Compound & Symmetry & Case & Theory & Spin population summed over all Al atoms [electrons] & Spin population summed over all O atoms [electrons] & Spin population summed over all W atoms [electrons] \\
\hline
α-alumina & #167 & W interstitial, +2 charge state, S = 1, near-S₆ symmetry & r²SCAN on HSE06 geometries & 0.05 & 0.52 & 1.43 \\